Ta₃Ru (Fm3̄m, No. 225); rev-vdW-DF2; formation enthalpy: -0.22 eV per atom
YTiSe (P4/nmm, No. 129); DFT-HSE06 (remark: without LO-TO splitting); highest Γ-point phonon frequency: 269 cm^-1
Cu2ZnBr4 (P-42m), at 1.5 GPa; PBEsol+D3(BJ)-ATM (remark: without LO-TO splitting); highest Γ-point phonon frequency: 228 cm^-1
Ag₂CdSiSe₄ (I4̄2m, No. 121), -1% uniaxial deformation along [001]; SevenNet-l3i5+D3(BJ) (machine-learned potential) (remark: without LO-TO splitting); highest Γ-point phonon frequency: 407 cm^-1
MgBeGe₂P₄ (I4̄, No. 82), ε_biax = -3.6% in the (001) plane; DFT-r2SCAN; a: 5.232 angstrom; c-axis lattice parameter: 11.05 angstrom; calculated density: 3.321 g/cc; mean NN distance: 2.241 angstrom; d_min(Ge–first shell): 2.317 angstrom; first-shell Ge bond distance (max.): 2.326 angstrom
rocksalt BaTe, pressurized to 1 GPa; GW (G0W0 from PBE); calculated minimum direct band gap: 2.772 eV
ε-Mn₄N, pressurized to 12 GPa; DFT-PBEsol; magnetization M: 0.33 Bohr magnetons per atom [observed: Mn4N (Pm-3m) at ambient pressure: saturation moment per atom 0.2 μB]
BeZnCd₄S₆ (Cm, No. 8); SG4 (remark: doubtful: it includes the strain energy of another functional's geometry); energy of mixing ΔE_mix (reference states: BeCd₂S₃ and ZnCd₂S₃, both in space group Cmc21): 3.689 meV atom⁻¹